In-Ga-Zn oxide (amorphous, 1:4:1 metal atomic ratio), O atom (bonded to 1 In and 2 Ga; to 2 In and 2 Ga without the defect; 3.82 Å from the defect) at interstitial H (charge -1; as a hydroxyl; nearest metals Ga at 2.3 Å, Ga at 2.5 Å, Ga at 2.5 Å, Ga at 2.6 Å and Ga at 2.7 Å)
functional: HSE06 on r2SCAN geometries
remark: such values missed their lab check; a learned potential made the glass; it may ionize in a larger cell; metals trap two of the electrons, and in HSE06 such forms are almost never as stable as charge +1
¹⁷O QCC (C_Q): 5.46 MHz